First-principles data

A (100)-oriented surface of niobium palladium silicide (Nb₂PdSi₂) (P4/mbm) (19.1 Å film) was studied in vdW-DF2 (remark: doubtful: it includes the strain energy of another functional's geometry), where its surface energy equals 1.8 J m⁻².

Within DFT (PBEsol), the (110) surface of ZrTi2V2N5 (I4/mmm) (8.5 Å film) is found to have a surface energy of 1.2 J m⁻².

The (001) surface of MnAlSi (P4/nmm) (22.8 Å film) was studied in HSE06 hybrid DFT (remark: doubtful: it includes the strain energy of another functional's geometry), where its surface energy equals 1.3 J m⁻².

A (10-10)-oriented surface of calcium antimonide (CaSb) (P6₃/mmc) (16.4 Å film) was studied in revTPSS (remark: doubtful: it includes the strain energy of another functional's geometry), where its surface energy equals 0.5 J m⁻².

Within PET-MAD-S 1.6 (machine-learned potential), the (110) surface of YLuS3 (Cmcm) (3.6 Å film) is found to have a surface energy of 0.9 J m⁻².

Within r2SCAN meta-GGA, the (101) surface of Ti5MoRu4 (P4/mmm) (12.0 Å film) is found to have a surface energy of 3.0 J m⁻².

Within r2SCAN+SOC, the (100) surface of CaRuRhC2 (I-4m2) (3.7 Å film) is found to have a surface energy of 1.3 J m⁻².

Within r2SCAN+D4, the (001) surface of LiInSi2O6 (C2/c) (10.1 Å film) (remark: doubtful: it includes the strain energy of another functional's geometry) is found to have a surface energy of 1.6 J m⁻².

Within MACE-MPA-0 (machine-learned potential), a (11-20)-oriented Si₅C₃ surface (P3m1) (7.9 Å film) is found to have a surface energy of 1.6 J m⁻².

Experiment gives CdO (Fm-3m) a mean surface energy of 0.5 J/m² (rough surface enthalpy from heat of dissolution of powder, heat of solution calorimetry). Within SOGGA, a (001)-oriented rock salt cadmium monoxide surface (16.5 Å film) is found to have a surface energy of 0.7 J m⁻².

a (100)-oriented intermetallic Cu₇Al₃ surface (C2/m) (6.4 Å film) was studied in DFT (PBEsol), where its surface energy equals 1.8 J m⁻².

Within r2SCAN+SOC, the (100) surface of SrAuCuGe2 (I-4m2) (10.9 Å film) is found to have a surface energy of 1.0 J m⁻².

Within DFT-LDA, a (100)-oriented surface of hafnium tantalum carbide (HfTaC₂) (P4/nmm) (8.0 Å film) (remark: doubtful: it includes the strain energy of another functional's geometry) is found to have a surface energy of 3.9 J m⁻².

a (11-20)-oriented tungsten dinitride surface (P6₄22) (12.6 Å film) was studied in DFT-LDA (remark: doubtful: it includes the strain energy of another functional's geometry), where its surface energy equals 2.8 J m⁻².

The (10-10) surface of ZrCuAl (P-62m) (22.7 Å film) was studied in PET-OMat-S (machine-learned potential), where its surface energy equals 1.9 J m⁻².

Within HSE06 hybrid DFT, a (010)-oriented Cd₂OS surface (Cm) (5.8 Å film) is found to have a surface energy of 0.5 J m⁻².